formula, space group, theory, volume per atom [Å³/atom]
barium strontium iron oxide Ba₃SrFe₂O₉, P3̄m1, DFT-r2SCAN, 14